Simulation summary

## a free-standing (-111) film of 6 cation layers cut from monoclinic (P21/c) Hf0.5Zr0.5O2, Hf and Zr in alternate planes, bare, doped with 1 Ba for Hf and 1 O vacancy per 44 Å² cell, dopants in the middle layers
r²SCAN+rVV10 results
remark: not checked against measurements; the k-mesh can miss a band edge
IE (higher-E_vac face): 6.90 eV
lower of the two faces' vacuum levels minus the valence band edge energy: 6.64 eV
electron affinity χ on the side with the higher vacuum level: 3.16 eV
electron affinity of the surface with the lower vacuum level: 2.90 eV
theoretical band gap (counting any surface states): 3.74 eV

## a free-standing (110) film of 6 cation layers cut from rutile (P42/mnm) TiO2, 2×1 cell, bare, doped with 2 Gd for Ti and 1 O vacancy per 38 Å² cell, dopants in the second cation layer
one-shot HSE06 on r²SCAN+rVV10 orbitals and geometries results
remark: not checked against measurements; the k-mesh can miss a band edge; 4f levels left out
ionization energy of the surface near the dopants: 8.66 eV
IP (far surface): 8.38 eV

## a free-standing (11-20) film of 9 cation layers cut from hexagonal (P-3m1) La2O3, indexed on a 3.9 × 3.9 × 6.1 Å cell, bare
r²SCAN+rVV10 results
remark: the same calculation in HSE06 missed its lab check; the k-mesh can miss a band edge
bulk-referenced ionization potential (average of the two surfaces): 4.37 eV

## freestanding (100)-oriented ZrO2 thin film 6 cation layers thick, cut from the ferroelectric orthorhombic Pca2_1 phase, polar axis c, 1×2 cell, bare, doped with 1 La for Zr and 1 F for O per 51 Å² cell, dopants in the middle layers
one-shot HSE06 on r²SCAN+rVV10 orbitals and geometries results
remark: not checked against measurements; the k-mesh can miss a band edge
IE (higher-E_vac face): 8.34 eV
lower of the two faces' vacuum levels minus the valence band edge energy: 8.06 eV
electron affinity χ on the side with the higher vacuum level: 3.31 eV
electron affinity of the surface with the lower vacuum level: 3.03 eV
theoretical band gap (counting any surface states): 5.03 eV

## a free-standing (0001) film of 7 cation layers cut from wurtzite (P63mc) ZnO, 2×2 cell, with 2 × (OH⁻ added on the positive face and H⁺ added on the negative face) per 36 Å² cell
one-shot HSE06 on r²SCAN+rVV10 orbitals and geometries results
remark: this method missed its lab check; sensitive to the arrangement of H; the k-mesh can miss a band edge
IE from the bulk valence band edge (P⁺ face): 5.44 eV
bulk-based ionization potential (IP) of the negative polar face: 5.85 eV

## 5-cation-layer free-standing (111) slab of cubic P-43m HfO2, H2O coverage of 4 per 44 Å² on each side
one-shot HSE06 on r²SCAN+rVV10 orbitals and geometries results
remark: not checked against measurements; the film left that phase as it relaxed, and what it became depends on the search; some molecules are loosely bound and turn easily; sensitive to the arrangement of H; the k-mesh can miss a band edge
IE (higher-E_vac face): 8.49 eV
lower of the two faces' vacuum levels minus the valence band edge energy: 5.07 eV
electron affinity χ on the side with the higher vacuum level: 4.37 eV
electron affinity of the surface with the lower vacuum level: 0.96 eV
theoretical band gap (counting any surface states): 4.11 eV

## a free-standing (111) film of 6 cation layers cut from monoclinic (P21/c) Hf0.5Zr0.5O2, Hf and Zr in alternate planes, bare, doped with 1 Ge for Hf per 49 Å² cell, dopants in the middle layers
one-shot HSE06 on r²SCAN+rVV10 orbitals and geometries results
remark: not checked against measurements; the k-mesh can miss a band edge
IE (higher-E_vac face): 7.92 eV
lower of the two faces' vacuum levels minus the valence band edge energy: 7.69 eV
electron affinity χ on the side with the higher vacuum level: 2.80 eV
electron affinity of the surface with the lower vacuum level: 2.57 eV
theoretical band gap (counting any surface states): 5.12 eV

## a free-standing (001) film of 6 cation layers cut from monoclinic (P21/c) ZrO2, 2×1 cell, bare, doped with 2 Nd for Zr and 1 O vacancy per 54 Å² cell, dopants in the outermost cation layer
r²SCAN+rVV10 results
remark: not checked against measurements; includes a lasting rearrangement of the host; the k-mesh can miss a band edge; 4f levels left out
ionization energy of the surface near the dopants: 6.19 eV
IP (far surface): 8.09 eV
electron affinity Eea of the film face nearer the dopant atoms: 1.92 eV
E_vac − E_CBM at the far surface: 3.83 eV
theoretical band gap (counting any surface states): 4.26 eV

## a free-standing (100) film of 6 cation layers cut from polar orthorhombic (Pca21) ZrO2, polar axis c, 1×2 cell, bare, doped with 2 Lu for Zr and 1 O vacancy per 51 Å² cell, dopants in the middle layers
r²SCAN+rVV10 results
remark: not checked against measurements; the doped film is only metastable; the k-mesh can miss a band edge; 4f levels left out
IE (higher-E_vac face): 7.58 eV
lower of the two faces' vacuum levels minus the valence band edge energy: 7.30 eV
electron affinity χ on the side with the higher vacuum level: 3.84 eV
electron affinity of the surface with the lower vacuum level: 3.55 eV
theoretical band gap (counting any surface states): 3.74 eV

## m-ZrO2 (111) slab in vacuum (P21/c, 6 cation layers), 2 Zr replaced by Al in the middle of the film, with 1 O vacancy, per 49 Å² cell, no adsorbates
r²SCAN+rVV10 results
remark: not checked against measurements; the k-mesh can miss a band edge
IE (higher-E_vac face): 7.11 eV
lower of the two faces' vacuum levels minus the valence band edge energy: 6.71 eV
electron affinity χ on the side with the higher vacuum level: 3.15 eV
electron affinity of the surface with the lower vacuum level: 2.75 eV
theoretical band gap (counting any surface states): 3.96 eV

## unsupported ultrathin film of rutile-phase TiO2 (P42/mnm) consisting of 6 cation planes parallel to (110), dopants in the middle layers: 1 Y for Ti and 1 interstitial H in a bare 2×1 cell of 38 Å²
one-shot HSE06 on r²SCAN+rVV10 orbitals and geometries results
remark: not checked against measurements; the k-mesh can miss a band edge
IE (higher-E_vac face): 8.41 eV
lower of the two faces' vacuum levels minus the valence band edge energy: 7.97 eV

## a free-standing (110) film of 6 cation layers cut from rutile (P42/mnm) TiO2, 2×1 cell, bare, doped with 1 Ce for Ti per 38 Å² cell, dopants in the second cation layer
one-shot HSE06 on r²SCAN+rVV10 orbitals and geometries results
remark: not checked against measurements; the k-mesh can miss a band edge
ionization energy of the surface near the dopants: 8.68 eV
IP (far surface): 8.30 eV

## free-standing ZrO2 slab (parent phase: tetragonal P42/nmc, orientation: (110), cation layers: 6), 1 adsorbed HCl per face per 26 Å² surface unit cell, indices based on a 3.6 × 3.6 × 5.2 Å unit cell
HSE06 on r²SCAN+rVV10 geometries results
remark: this method missed its lab check; it may have no barrier to the lower form; sensitive to the arrangement of H; only metastable; the k-mesh can miss a band edge
ionisation potential from the bulk valence band maximum at the higher-vacuum-level face: 8.64 eV
ionisation energy from the bulk band edge (face with the lower vacuum level): 8.50 eV

## freestanding (101)-oriented Hf0.5Zr0.5O2 thin film 8 cation layers thick, cut from the ferroelectric orthorhombic Pca2_1 phase, c as the polar axis, Hf layers alternating with Zr layers, each surface carrying 1 adsorbed HF per 37 Å²
HSE06 on r²SCAN+rVV10 geometries results
remark: this method missed its lab check; it may have no barrier to the lower form; sensitive to the arrangement of H; only metastable; the k-mesh can miss a band edge
IE from the bulk valence band edge (P⁺ face): 7.39 eV
bulk-based ionization potential (IP) of the negative polar face: 9.77 eV

## m-HfO2 (111) slab in vacuum (P21/c, 6 cation layers), 2 Hf replaced by La in the middle of the film, with 1 O vacancy, per 49 Å² cell, no adsorbates
r²SCAN+rVV10 results
remark: not checked against measurements; the k-mesh can miss a band edge
IE (higher-E_vac face): 7.19 eV
lower of the two faces' vacuum levels minus the valence band edge energy: 7.08 eV
electron affinity χ on the side with the higher vacuum level: 2.75 eV
electron affinity of the surface with the lower vacuum level: 2.64 eV
theoretical band gap (counting any surface states): 4.44 eV

## a free-standing (111) film of 5 cation layers cut from cubic (fluorite, Fm-3m) CeO2, with 1 × (O replaced by 2 Cl) on each face per 51 Å² cell
one-shot HSE06 on r²SCAN+rVV10 orbitals and geometries results
remark: not checked against measurements; the k-mesh can miss a band edge
ionization energy averaged over both surfaces: 8.15 eV

## free-standing ZrO2 slab (parent phase: tetragonal P42/nmc, orientation: (101), cation layers: 6), Be one cation layer below the outermost, 1 Be-for-Zr substitution and 1 missing O per 45 Å² cell, nothing adsorbed, axes of the 3.6 × 3.6 × 5.2 Å cell
one-shot HSE06 on r²SCAN+rVV10 orbitals and geometries results
remark: not checked against measurements; the doped film is only metastable; the k-mesh can miss a band edge
ionization energy of the surface near the dopants: 6.98 eV
IP (far surface): 7.90 eV
electron affinity Eea of the film face nearer the dopant atoms: 1.52 eV
E_vac − E_CBM at the far surface: 2.44 eV
theoretical band gap (counting any surface states): 5.46 eV

## free-standing α-Al2O3(0001) slab (corundum, R-3c) with 7 cation layers, p(2×2), bare surfaces, 1 In_Al per 78 Å² cell in the top cation layer, hkl on a = 4.8, b = 4.8, c = 13.0 Å
one-shot HSE06 on r²SCAN+rVV10 orbitals and geometries results
remark: not checked against measurements; the k-mesh can miss a band edge
ionization energy of the surface near the dopants: 6.80 eV
IP (far surface): 7.31 eV
electron affinity Eea of the film face nearer the dopant atoms: 2.55 eV
E_vac − E_CBM at the far surface: 3.07 eV
theoretical band gap (counting any surface states): 4.25 eV

## unsupported 6-cation-layer slab model of the brookite TiO2 (111) surface, orientation given in the axes of a 9.2 × 5.4 × 5.1 Å cell, both faces clean
r²SCAN+rVV10 results
remark: the same calculation in HSE06 missed its lab check; the k-mesh can miss a band edge
bulk-referenced ionization potential (average of the two surfaces): 7.61 eV

## a free-standing (0001) film of 7 cation layers cut from wurtzite (P63mc) AlN, 2×2 cell, with 3 × (OH⁻ added on the positive face and H⁺ added on the negative face), doped with 1 Y for Al per 33 Å² cell, dopants in the outermost cation layer at the polarization's negative face
one-shot HSE06 on r²SCAN+rVV10 orbitals and geometries results
remark: not checked against measurements; includes a lasting rearrangement of the host; sensitive to the arrangement of H; the k-mesh can miss a band edge
ionization energy I at the face with positive polarization charge: 6.02 eV
ionization energy of the negative polar surface: 2.16 eV
electron affinity E_vac − EC on the side with positive bound polarization charge: 4.86 eV
depth of the conduction band minimum below the vacuum level of the negative polar face: 1.00 eV
theoretical band gap (counting any surface states): 1.16 eV

## a free-standing (110) film of 6 cation layers cut from rutile (P42/mnm) TiO2, 2×1 cell, bare, doped with 1 Ba for Ti and 1 O vacancy per 38 Å² cell, dopants in the second cation layer
one-shot HSE06 on r²SCAN+rVV10 orbitals and geometries results
remark: not checked against measurements; the k-mesh can miss a band edge
ionization energy of the surface near the dopants: 8.65 eV
IP (far surface): 8.34 eV

## freestanding (100)-oriented HfO2 thin film 6 cation layers thick, cut from the ferroelectric orthorhombic Pca2_1 phase, c-axis polarization, clean 1×2 cell, 2 substitutional Dy on Hf and 1 O vacancy per 51 Å² cell, dopants at mid-thickness
one-shot HSE06 on r²SCAN+rVV10 orbitals and geometries results
remark: not checked against measurements; the doped film is only metastable; the k-mesh can miss a band edge; 4f levels left out
IE (higher-E_vac face): 8.44 eV
lower of the two faces' vacuum levels minus the valence band edge energy: 8.03 eV
electron affinity χ on the side with the higher vacuum level: 3.36 eV
electron affinity of the surface with the lower vacuum level: 2.94 eV
theoretical band gap (counting any surface states): 5.09 eV

## a free-standing (101) film of 6 cation layers cut from rutile (P42/mnm) GeO2, 2×1 cell, with 2 × (O added as a peroxide) on each face per 46 Å² cell
one-shot HSE06 on r²SCAN+rVV10 orbitals and geometries results
remark: not checked against measurements; the k-mesh can miss a band edge
ionization energy averaged over both surfaces: 8.54 eV
mean electron affinity of the two faces: 6.03 eV
theoretical band gap (counting any surface states): 2.52 eV

## unsupported ultrathin film of rutile-phase SnO2 (P42/mnm) consisting of 6 cation planes parallel to (110), Al-doped on Sn sites in a 2×1 cell, 2 Al and 1 O vacancy per 43 Å² cell, bare, dopants in the outermost cation layer
r²SCAN+rVV10 results
remark: not checked against measurements; the k-mesh can miss a band edge
ionization energy of the surface near the dopants: 7.81 eV
IP (far surface): 7.76 eV
electron affinity Eea of the film face nearer the dopant atoms: 6.42 eV
E_vac − E_CBM at the far surface: 6.37 eV
theoretical band gap (counting any surface states): 1.40 eV

## m-Hf0.5Zr0.5O2 (-111) slab in vacuum (P21/c, 6 cation layers), Mg-doped on Hf sites, 1 Mg and 1 O vacancy per 44 Å² cell, Hf and Zr alternating by plane, bare, dopants in the second cation layer
one-shot HSE06 on r²SCAN+rVV10 orbitals and geometries results
remark: not checked against measurements; includes a move of the O vacancy to the surface; the k-mesh can miss a band edge
ionization energy of the surface near the dopants: 6.86 eV
IP (far surface): 7.58 eV
electron affinity Eea of the film face nearer the dopant atoms: 1.80 eV
E_vac − E_CBM at the far surface: 2.51 eV
theoretical band gap (counting any surface states): 5.07 eV

## unsupported ultrathin film of rutile-phase TiO2 (P42/mnm) consisting of 6 cation planes parallel to (110), bare 2×1 supercell of 38 Å² with 1 Ge substituting for Ti, dopants at mid-film
one-shot HSE06 on r²SCAN+rVV10 orbitals and geometries results
remark: not checked against measurements; the k-mesh can miss a band edge
ionization energy averaged over both surfaces: 8.31 eV

## free-standing Hf0.5Zr0.5O2 slab (parent phase: tetragonal P42/nmc, orientation: (101), cation layers: 6), indexed on a 3.6 × 3.6 × 5.2 Å cell, Hf and Zr in alternate planes, with 2 H2O taken up on each face, doped with 1 Ti for Hf per 45 Å² cell, dopants in the middle layers
one-shot HSE06 on r²SCAN+rVV10 orbitals and geometries results
remark: not checked against measurements; the doped film is only metastable; sensitive to the arrangement of H; the k-mesh can miss a band edge
vacuum level minus VBM at the face whose vacuum level was higher before doping: 7.66 eV
ionisation potential at the surface with the lower vacuum level before doping: 7.38 eV
electron affinity at the face with the higher pre-doping vacuum level: 2.49 eV
electron affinity at the face with the lower vacuum level before doping: 2.21 eV
theoretical band gap (counting any surface states): 5.17 eV

## free-standing ZrO2 slab (parent phase: tetragonal P42/nmc, orientation: (101), cation layers: 6), Miller indices referred to a 3.6 × 3.6 × 5.2 Å cell, clean surfaces, 1 Zn substituting for Zr and 1 O vacancy per 45 Å² cell, dopants in the central layers
r²SCAN+rVV10 results
remark: not checked against measurements; the doped film is only metastable; the k-mesh can miss a band edge
IE (higher-E_vac face): 7.16 eV
lower of the two faces' vacuum levels minus the valence band edge energy: 6.87 eV
electron affinity χ on the side with the higher vacuum level: 2.93 eV
electron affinity of the surface with the lower vacuum level: 2.65 eV
theoretical band gap (counting any surface states): 4.22 eV

## unsupported slab model of β-Ga2O3(100) built from 6 cation layers of the C2/m crystal, indexed on a 12.2 × 3.0 × 5.8 Å cell, 2×1 cell, bare, doped with 1 Mg for Ga and 1 interstitial H per 35 Å² cell, dopants in the outermost cation layer
r²SCAN+rVV10 results
remark: not checked against measurements; the k-mesh can miss a band edge
ionization energy of the surface near the dopants: 6.16 eV
IP (far surface): 7.26 eV
electron affinity Eea of the film face nearer the dopant atoms: 3.29 eV
E_vac − E_CBM at the far surface: 4.38 eV
theoretical band gap (counting any surface states): 2.87 eV

## isolated ZnO(0001) slab of 7 cation planes built from the P6_3mc wurtzite phase, 2×2 supercell, 2 OH⁻ added on the face P points toward and 2 H⁺ on the opposite face, 1 substitutional Ca_Zn per 36 Å² in the outermost cation layer of the face P points toward
r²SCAN+rVV10 results
remark: not checked against measurements; sensitive to the arrangement of H; the k-mesh can miss a band edge
ionization energy I at the face with positive polarization charge: 4.71 eV
ionization energy of the negative polar surface: 4.71 eV
electron affinity E_vac − EC on the side with positive bound polarization charge: 3.41 eV
depth of the conduction band minimum below the vacuum level of the negative polar face: 3.41 eV
theoretical band gap (counting any surface states): 1.30 eV

## free-standing GaN(110) film, zinc blende (F-43m), 10 cation layers, indexed with a = 4.5 Å, b = 4.5 Å, c = 4.5 Å, (2×2) slab, each surface with 3 adsorbed HF per 57 Å²
one-shot HSE06 on r²SCAN+rVV10 orbitals and geometries results
remark: not checked against measurements; sensitive to the arrangement of H; the k-mesh can miss a band edge
ionization energy averaged over both surfaces: 7.74 eV
mean electron affinity of the two faces: 4.83 eV
theoretical band gap (counting any surface states): 2.91 eV

## free-standing ZrO2 slab (parent phase: tetragonal P42/nmc, orientation: (101), cation layers: 6), indexed on a 3.6 × 3.6 × 5.2 Å cell, clean surfaces, 1 Ce substituting for Zr per 45 Å² cell, dopants in the surface cation layer
one-shot HSE06 on r²SCAN+rVV10 orbitals and geometries results
remark: not checked against measurements; the k-mesh can miss a band edge
ionization energy of the surface near the dopants: 7.53 eV
IP (far surface): 7.88 eV
electron affinity Eea of the film face nearer the dopant atoms: 2.88 eV
E_vac − E_CBM at the far surface: 3.23 eV
theoretical band gap (counting any surface states): 4.66 eV